Computed values

HSE06-D3(BJ)//r²SCAN+rVV10 with a ωB97M-V cluster correction run on α-cristobalite SiO2(101) with 4.9 single silanols per nm², etch step (*O)3Si(CH3) + HF(g) → (*O)3SiF + CH4(g) (HF replacing CH3), 1.63 nm² cell (remark: not checked against measurements) finished: adsorption energy before reaction (negative if bound) = -0.60 eV, reaction energy (from the separated reactants to the separated products) = -1.35 eV, reaction energy (from the separated reactants to the adsorbed products, before desorption) = -1.43 eV, desorption energy of the gaseous product = 0.09 eV